Calculated properties

Within HSE, Sr2CuCoO5 (I4mm) is found to have a theoretical band gap of 0.00 eV.

LiVO3 (lithium metavanadate) (C2/m) was studied in r²SCAN+rVV10, where its theoretical density equals 3.09 g cm⁻³ and its cohesive energy per atom equals 5.55 eV atom⁻¹. In the lab, LiVO3 (monoclinic, C2/c) shows a density of 3.0005 g/cm³.

defect chalcopyrite ZnGa2Se4 (I-4) was studied in r²SCAN+rVV10, with polar phonons by Feynman's polaron, where its electron large-polaron effective mass equals 0.177 m_e.

Lu2OBrCl5 (Cm) was studied in rev-vdW-DF2, where its theoretical density equals 4.29 g cm⁻³ and its decomposition energy (negative if stable) equals 76 meV per atom.

Within r²SCAN, HgZn2 (Cmmm) is found to have a V/N of 17.3 Å^3/atom.

Ba3MgGeN4 (Pnna) was studied in AMSET (r²SCAN's bands fitted to HSE06's, with spin-orbit coupling), where its electron mobility at 300 K (AMSET) equals 46 cm²/(V s), its Seebeck coefficient calculated with AMSET at 300 K and an electron concentration of 10¹⁹ cm⁻³ equals -163 uV/K, its AMSET n-type conductivity at 300 K for n = 10¹⁹ cm⁻³ equals 118 S/cm, its AMSET electron mobility along the second-best axis at 300 K equals 47 cm²/(V s), its electron mobility at n = 10¹⁹ cm⁻³ and 300 K (AMSET) equals 73 cm²/(V s) and its inverse electron lifetime due to polar phonons in the impurity-free crystal at 300 K equals 91.7 per ps.

Hg3(SO4)S2 (Cm) was studied in rev-vdW-DF2, where its E_f equals -0.72 eV atom⁻¹.

Within PBEsol, quasi-harmonic to first order, YbAg5 (F-43m) is found to have a mean linear thermal expansivity at 300 K calculated with the PBEsol functional of 18.9 ppm/K, an average Grüneisen parameter at 300 K (PBEsol) of 2.33 and an α_V B_T (300 K, PBEsol) of 5.04 MPa/K.

Tm2CuNiO6 (R3) was studied in r²SCAN, where its theoretical density equals 8.82 g cm⁻³, its decomposition energy (negative if stable) equals 84 meV per atom and its density of states at the Fermi energy equals 0.21 per eV per atom.

ScCuSi (P6_3/mmc) was studied in r²SCAN, where its solar-weighted absorptance of a planar surface equals 45 %, its localized surface plasmon resonance quality factor −ε_1/ε_2 at 633 nm equals 0.24, its reflectance at 633 nm equals 60 %, its variation of reflectance R with polarisation at 633 nm equals 11 points and its median-to-maximum ratio of the plasma frequencies along the three principal axes equals 1.

Within r²SCAN, Na2Sb(AsF6)F6 (P312) is found to have a hydrostatic piezoelectric coefficient d_h of 0.0 pC/N, a max. piezoelectric shear coefficient d_shear of 19.7 pC/N and a largest squared coupling factor of the thickness-shear mode of 5.5 %.

Dy3S4 (I-43d) was studied in r²SCAN, where its theoretical density equals 7.20 g cm⁻³, its decomposition energy (negative if stable) equals 98 meV per atom and its density of states at the Fermi energy equals 0.60 per eV per atom.